Calculated properties

a shorted capacitor of wurtzite Al0.67Sc0.33N (0001) between TiN(001) electrodes, 8 cation planes thick, ordered alloy with zigzag chains of the rarer cation, rock-salt TiN strained to fit the film, abrupt single-domain model | PBEsol on r²SCAN+rVV10 geometries (remark: the same calculation in HSE06 missed its lab check; the electrode is strained by up to 5.6%; a band edge is near the Fermi level in r2SCAN+rVV10, so carriers may spill into the film) | E_C − E_F at the interface that the polarisation points away from: 0.93 eV | Schottky barrier for electrons Φ_Bn (P toward the contact): 0.00 eV | hole barrier height for polarization directed away from the interface: 1.58 eV | hole barrier height for polarization directed toward the interface: 2.52 eV
a shorted capacitor of tetragonal (P4mm) PbZr0.5Ti0.5O3 (001) between SrO-ended SrIrO3(001) electrodes, 17 cation planes thick, ending in (Zr,Ti)O2, ordered alloy, cubic perovskite SrIrO3 strained to fit the film, abrupt single-domain model | TASK on r²SCAN+rVV10 geometries (remark: the same calculation in HSE06 missed its lab check; sensitive to spin; a band edge is near the Fermi level in r2SCAN+rVV10, so carriers may spill into the film) | E_C − E_F at the interface that the polarisation points away from: 2.79 eV | Schottky barrier for electrons Φ_Bn (P toward the contact): 0.36 eV | hole barrier height for polarization directed away from the interface: 0.66 eV | hole barrier height for polarization directed toward the interface: 3.08 eV